TaSi₂ (space group Fddd), applied [100]–[001] shear of +6.75% by r2SCAN → mean distance to the closest neighbouring atom 2.523 angstrom, shortest bond length from Ta to its first coordination sphere 2.567 angstrom, longest Ta–X distance (X = first-shell neighbor) 3.359 angstrom
Pb₂Hg₄STe₅ (space group P3m1), same cell size and shape as Cd₂Hg₄STe₅ by r2SCAN → mean distance to the closest neighbouring atom 2.785 angstrom, mean distance between the lead site and the 4 closest atoms 3.000 angstrom
In₅Al (space group C2/m), same cell size and shape as In₅Sn by PBEsol → mean distance to the closest neighbouring atom 3.106 angstrom, mean distance between the aluminum site and the 12 closest atoms 3.324 angstrom
Hf₂TiSe₃Te₃ (space group P3m1), under uniaxial strain of +4.5% in the [112̄0] direction, other dimensions fixed by r²SCAN+D3(BJ) → mean distance to the closest neighbouring atom 2.719 angstrom, shortest bond length from Se to its first coordination sphere 2.651 angstrom, longest Se–X distance (X = first-shell neighbor) 2.710 angstrom
ordered Sn₀.₂₅Si₀.₇₅ (space group Cmcm), ε_biax = -3% in the (001) plane, all other strains zero by r2SCAN → mean distance to the closest neighbouring atom 2.393 angstrom, shortest bond length from Sn to its first coordination sphere 2.467 angstrom, longest Sn–X distance (X = first-shell neighbor) 2.629 angstrom
CuGe₂P₃ (space group Imm2), same cell size and shape as CuGe₂As₃ by r2SCAN → mean distance to the closest neighbouring atom 2.381 angstrom, mean distance between the phosphorus site and the 4 closest atoms 2.428 angstrom
Y₄Te₃S₄ (space group C2/m), applied [100]–[010] shear of +2.4% by r2SCAN → mean distance to the closest neighbouring atom 2.748 angstrom, shortest bond length from S to its first coordination sphere 2.676 angstrom, longest S–X distance (X = first-shell neighbor) 2.761 angstrom
Y₂AlN₃ (space group Immm), ε_biax = +2.4% in the (010) plane, all other strains zero by r2SCAN → mean distance to the closest neighbouring atom 2.284 angstrom, shortest bond length from N to its first coordination sphere 2.230 angstrom, longest N–X distance (X = first-shell neighbor) 2.509 angstrom
SrRu₂O₆ (space group P3̄1m), ε_biax = -4.5% in the (0001) plane, all other strains zero by r2SCAN → mean distance to the closest neighbouring atom 1.956 angstrom, shortest bond length from O to its first coordination sphere 1.899 angstrom, longest O–X distance (X = first-shell neighbor) 1.899 angstrom
InAl₂P₃ (space group I4̄m2), under uniaxial strain of +3% in the [001] direction, other dimensions fixed by r2SCAN → mean distance to the closest neighbouring atom 2.428 angstrom, shortest bond length from P to its first coordination sphere 2.400 angstrom, longest P–X distance (X = first-shell neighbor) 2.554 angstrom
MgP₂O₆ (space group C2/m), same cell size and shape as MgAs₂O₆ by r2SCAN → mean distance to the closest neighbouring atom 1.592 angstrom, mean distance between the phosphorus site and the 5 closest atoms 1.696 angstrom
BaSnWO₆ (space group P312), same cell size and shape as SrSnWO₆ by r2SCAN → mean distance to the closest neighbouring atom 2.008 angstrom, mean distance between the barium site and the 6 closest atoms 2.622 angstrom
KPt2As2 (space group I4/mmm), on the lattice of KCo2As2 by r2SCAN → mean distance to the closest neighbouring atom 2.634 angstrom, mean distance between the platinum site and the 4 closest atoms 2.498 angstrom
NaCdPSe₄ (space group I4̄), same cell size and shape as NaCdPS₄ by r2SCAN → mean distance to the closest neighbouring atom 2.333 angstrom, mean distance between the Se site and its first-shell neighbors 2.205 angstrom
CaNi₂Si (space group Pmmn), same cell size and shape as BaNi₂Si by r2SCAN → mean distance to the closest neighbouring atom 2.495 angstrom, mean distance between the calcium site and the 14 closest atoms 3.410 angstrom
NbO (space group R3̄m), same cell size and shape as VO by r2SCAN → mean distance to the closest neighbouring atom 2.102 angstrom, mean distance between the niobium site and the 6 closest atoms 2.102 angstrom